- intermetallic Hf4CuZn3 [P4/mmm]: r²SCAN PDOS(EF) of hafnium 5d orbitals per eV per atom of Hf 0.98, PDOS(EF) of copper 3d orbitals per eV per atom of Cu 0.31, PDOS(EF) of zinc 3d orbitals per eV per atom of Zn 0.013
- TlVO2(SO4)·3H2O [P21]: r²SCAN formation energy from the elements -1.4 eV/atom